1. rhombohedral Fe3Pt (R-3m, no. 166), Pd_Pt center, 1 in 8: r²SCAN a 8.319 angstrom, cell length c 2.612 angstrom, average bond length at the dopant site (8 nearest neighbors) 2.564 angstrom, ΔV/V (per-atom volumes) -0.173 %